Computed values

With PBEsol, we obtain for Zn₄Mg₂Se₄TeS (Cm) a volume per atom of 23.9 Å³ per atom.
With HISS, we obtain for In₄GaP₂Sb₃ (R3m) a volume per atom of 29.3 Å³ per atom.
Calculations on Co₄SbAs₃S₄ (P1) with MS1 yield a volume per atom of 14.9 Å³ per atom.
With LDA, we obtain for CsKSb₂SSe₃ (P1) a K_0 of 15 GPa.
With HSE06+D3(BJ), we obtain for ZrS₃ (P2₁/m) (-3% uniaxial strain along [010]) a volume per atom of 19.4 Å³ per atom.
With OFR2, we obtain for ScAlN2 (P3m1) a calculated smallest direct gap of 3.345 eV.
Calculations on PbSn₅Se₆ (C2/m) (+1.2% shear strain between [001] and [010]) with r2SCAN yield a lowest zone-center optical phonon frequency (negative if imaginary) of -51.98 1/cm.
Calculations on Hf4RhIn (P4/mmm) (+2.4% biaxial strain in the (001) plane) with HSE06 yield an average DOS within approximately ±0.2 eV of the Fermi level of 0.482 states/eV per atom and an average in-plane stress (σ_xx + σ_yy)/2 (tensile > 0) of 3.042 GPa.
Calculations on SrCaMgAsBi (Cmc2₁) with DD-RSH-CAM yield a calculated smallest direct gap of 1.258 eV.
Calculations on WMo₂Se₂Te₄ (P-6m2) with DD-PBE0 yield a calculated smallest direct gap of 0.836 eV.
Calculations on SnSi₃C₆ (Cm) (at 10 GPa) with HSE06 yield a volume per atom of 9.8 Å³ per atom.
With HSE06, we obtain for TiSi₅C₆ (R3) a calculated band gap E_g of 2.73 eV.
Calculations on kagome FeGe (+3% biaxial strain in the (10-10) plane, other dimensions held) with LDA yield a magnetization M of 0.97 μB per atom. In experiments on unstrained FeGe (B20, P213), the saturation moment per atom is 0.5 μB (bulk, field-saturated helimagnet).
With r2SCAN, we obtain for La₆Al₂O (Fm-3m) an E_f of -0.81 eV per atom.
Calculations on LiRuAs (P-62m) with N12-SX yield a calculated band gap E_g of 0.00 eV.
With PET-OMAD-S (machine-learned potential), we obtain for SrHg₂Si₂ (I4/mmm) a lowest zone-center optical phonon frequency (negative if imaginary) of -40.45 1/cm.